Computed values

Calculations on YAuO2 (#194) with GW (G0W0@PBE) yield a calculated band-gap energy of 3.83 eV.

Calculations on ordered Sn0.2Si0.8C (#160) with PBEsol yield a calculated band-gap energy of 0.32 eV.